DFT results

[r2SCAN with the RPA's correction] natisite-type Na2TiGeO5, neutral O vacancy: RPA-corrected E_f(V_O) = 4.41 eV
[DFT (r2SCAN)] Pt7RuN16 [R-3]: maximum on-site magnetic moment = 0.68 μB, magnetisation μ_0M = 0.00 T, abs((N_↑ − N_↓)/(N_↑ + N_↓)) at E_F = 0.00 %, energy gain of the FM state over the most stable alternative spin configuration = -4 meV per magnetic atom
[DFT (r2SCAN)] CaMgO2 [Pnma, no. 62], (101) facet: surface energy per unit area = 1.54 J/m2
[DFT (r2SCAN)] Sn5Te6 [R-3m, no. 166]: computed E_gap = 0.00 eV
[DFT (r2SCAN)] Mn3Co4Al [I4/mmm, no. 139], (105) facet: electron work function = 4.05 eV
[DFT (r2SCAN)] AgAlGeSe4 [I-4, no. 82], neutral Se vacancy, at the Se-rich extreme: E_f = 2.21 eV
[DFT (r2SCAN)] CaSc16Al47 [I4/mmm, no. 139]: magnetization M = 0.00 μB per atom
[derived from HSE06, and from the study of doping limits (r2SCAN+rVV10, against HSE06's band edges)] Ag2HgSI2 [Cmc21]: width of the Fermi-level window between the doping limits = 1.00 eV
[r2SCAN+rVV10, from the Fermi surface] Ho2RhCu [P21/m, no. 11]: ⟨ω_p⟩ = 4.18 eV
[hybrid DFT (HSE06)] CsSnSe3 [P-1, no. 2]: computed minimum direct energy gap = 2.14 eV, computed E_g (with SOC) = 1.89 eV
[DFT (r2SCAN)] Ba3Sb2O6 [P-1]: E_f(V_O) at the surface = 3.96 eV
[DFT (r2SCAN)] Ni5B2 [C2/c, no. 15]: γ (most stable face and termination, B-rich limit) = 2.44 J/m2, electron work function for the energetically most favorable surface orientation and termination in the boron-rich limit = 4.85 eV